{"compound": "InGa₅N₆", "space_group": "No. 8", "method": "PBEsol", "calculated energy band gap [eV]": 1.25}
{"compound": "AlFe₄ScN₂", "space_group": "No. 187", "method": "PBEsol", "remark": "not the ground state", "density ρ [g/cm^3]": 6.111, "⟨dNN⟩ [angstrom]": 2.103, "a-axis length [angstrom]": 2.862, "unit cell dimension c [angstrom]": 12.39, "Fe-site bond length averaged over the 3 nearest neighbours [angstrom]": 1.901}